Computed values

r²SCAN on HSE06 geometries predicts that a vanadium substitutional in diamond (carbon) (charge 0, spin 1/2, about D2d symmetry, nucleus: C with 4 C at 1.53 to 1.55 Å, 4.37 Å from the atom with the most spin, mean of 8 alike) (remark: in a test radical the isotropic part was over 25% off the all-electron value) has an A$_{iso}$(¹³C) of 1.05 MHz and a ¹³C anisotropic hyperfine parameter b (A∥ = a + 2b) of 0.23 MHz.
r²SCAN gives an In atom (bonded to 6 O; 3.03 Å from the defect) at an O vacancy holding one H (charge -1; as H on metal; the missing O was bonded to 1 In and 2 Ga; nearest metals Ga at 1.8 Å, Ga at 2.0 Å, In at 2.4 Å, Ga at 2.8 Å and In at 3.1 Å) in a-InGaO (In:Ga = 2:1) (remark: not checked against measurements; a learned potential made the glass; it may ionize in a larger cell; metals trap two of the electrons, and in HSE06 such forms are almost never as stable as charge +1; without the cell's charged background, about 0.2 eV higher per unit of positive charge; with the core hole its sign may differ) an initial-state indium 1s core-electron binding energy minus its mean value in the film without defects of 0.23 eV and a change in the atom's initial-state In 1s binding energy on introducing the defect of -0.04 eV.
rev-vdW-DF2 predicts that the band of the umbrella of CH3 bonded to N (mixed with the antisymmetric deformation of CH3 bonded to Si; 2 modes per cell) at the reacting site after the step SiMe3(NMe2) → SiMe3* + NMe2* on bare Cu(100) surface (1.0 nm² surface cell) (remark: not checked against measurements; the product may have lower forms) has an absolute IR intensity A per cell (E-field perpendicular to the surface) of 0.1 km/mol.
B3LYP-D4/C-PCM with no outer waters gives aqueous [Sn(C2H3O2)(OH)(H2O)] (distorted trigonal pyramidal, singlet, ligand bound by 1 carboxyl O; ligand, in any protonation state: acetate) a Sn–O(carboxyl) distance of 2.219 Å, a Sn–OH bond length of 2.066 Å and a Sn–OH₂ distance of 2.328 Å.
r²SCAN+rVV10 gives the band of the bend of CH bonded to two C and Ru (mixed with the C-C stretch of CH bonded to two C and Ru; the 3rd highest in wavenumber of 6 such; 2 modes per cell) at the reacting site before the step O-Ru(C5H5)(CO)2* + H2O → O-Ru(OH)(CO)2* + CpH (earlier: RuCpEt(CO)2 binds at O-H and loses Et as C2H6) on SiO$_2$(101) (α-cristobalite, 4.9 single silanols/nm²) (1.6 nm² surface cell) a relative contribution of the named vibration to the band of 70 %.
LC-ωPBE-D3(BJ)/SMD//B3LYP-D4 predicts that the aqueous cleavage of the Sn-O bond of Sn(OH)3-OSn(OH)3 (a cluster model of SnO2) by H3PO4 (1 further explicit water, etchant at 1 mol/L, an alternative to the lowest path found, a path on which the metal first binds the new group) (remark: this method missed its lab check; the metal has fewer neighbors than in many solids, so may react far more easily than its film; the metal may hold too few waters; ωB97M-V's barriers on metals are below measured ones; forms with a further bridge, which can be much lower, were left out) has a Gibbs free energy of activation ΔG‡ at 25 °C for the greatest climb from the reactants or any previously reached minimum of 44.8 kJ/mol.
r²SCAN+rVV10 gives a Pca2_1 HfO$_2$ (010) slab in vacuum (6 cation layers) (c as the polar axis, uptake of 1 NH$_3$ per surface in a 26 Å² cell) (remark: not checked against measurements; the bare film is only metastable; sensitive to the arrangement of H) an IE shift vs. bare film (from bulk E$_v$, avg. of both faces) of -2.13 eV.
rev-vdW-DF2 predicts that cyclo[CH(SiI3)CHCHCHCH] adsorbed on Co/Si-terminated CoSi2(110) (remark: this method missed its lab check on binding energies) has an adsorption free energy in the harmonic approximation at 200 °C and 10 Pa of -0.11 eV, an adsorption free energy in the harmonic approximation at 300 °C and 10 Pa of 0.23 eV and an adsorption free energy in the harmonic approximation at 400 °C and 10 Pa of 0.57 eV.
r²SCAN ΔSCF on r²SCAN+rVV10 geometries gives a C atom (bonded to 3 H and N) of intact adsorbed MeNH2 on Ru(0001), with a quarter layer of O in hcp hollows (2×2) (coverage 0.99 per nm²) (remark: its lab check passed, but had no case like this) a C 1s core-level binding energy relative to E$_F$ (calibrated against one experimental peak) of 285.67 eV.
LAK on r²SCAN geometries gives an O atom (bonded to 1 Ga and 3 Zn; to 1 Ga and 2 Zn without the defect; 2.71 Å from the defect) at an O vacancy (charge 0; the missing O was bonded to 4 Zn; nearest metals Zn at 1.5 Å, Zn at 1.6 Å, Zn at 1.9 Å, Zn at 2.2 Å and Zn at 3.1 Å) in a-GaZnO (Ga:Zn = 1:2) (remark: such values missed their lab check; a learned potential made the glass) a C_Q (e²qQ/h) of ¹⁷O of -3.22 MHz.
LDA on r²SCAN+rVV10 geometries gives a Pca2_1 Hf$_{0.5}$Zr$_{0.5}$O$_2$ (101) slab in vacuum (8 cation layers) (c as the polar axis, Hf layers alternating with Zr layers, each surface carrying 3 adsorbed HCl per 37 Å²) (remark: not checked against measurements; it may have no barrier to the lower form; sensitive to the arrangement of H; only metastable) a ΔE$_{vac}$ (P+ surface minus P− surface) of -0.45 eV.
rev-vdW-DF2 gives the dissociation of adsorbed HCOOH into adsorbed COOH and H on CH$_2$CHCH$_2$-precovered Mo(110) (2.7 CH$_2$CHCH$_2$ per nm²) (supercell area of 1.12 nm²) (remark: this method missed its lab check on clean surfaces' barriers; the barrier may be far too high, as the path may not begin at the reactant's lowest pose) an intrinsic activation energy of the surface step, from the adsorbed reactant of 0.38 eV.
r²SCAN+rVV10 gives a 3-atom Nb cluster on monolayer MoTe2 (lowest form found, unreacted with the surface) (remark: this method missed its lab check) an energy per atom above the bulk-metal reference of 3.16 eV and a binding energy per atom relative to free atoms (positive = bound) of 3.60 eV.
r²SCAN+rVV10 gives a Si dangling bond (backed by three Si) near the interface of Al2O3 on Si(001) (0.5 Å into the Si from interface 2, the lower (001) face of Si against Al2O3, total charge 0, reaction: among the atoms of Si-Cl + H2O, a step that breaks Si-Cl, Al-O and O-H and forms Si-O, Al-Cl and O-H) (remark: one path at one site in one model; a more direct path may be much lower; not checked against measurements) a forward reaction barrier of 0.46 eV.
rev-vdW-DF2 gives SiH$_2$Cl on Ni/Si-terminated NiSi(111) in the presence of preadsorbed chlorine (6.9 × 10¹⁴ atoms/cm²) (supercell area of 1.16 nm²) a Bader charge on the adsorbate (net) of 0.09 e, an adsorption-induced work function change of -0.07 eV and an ω$_{max}$ of the adsorbate (harmonic) of 2188 cm^-1.
r²SCAN+rVV10 gives a single-layer NbOI$_2$ sheet with the NbOI$_2$-type lattice (strain of -2% along the halogen-bridged axis, metal-oxygen chain lattice constant held, relaxed from polar initial positions) (remark: this method missed its lab check) a chain-axis polar displacement of the metal ions of 0.108 Å.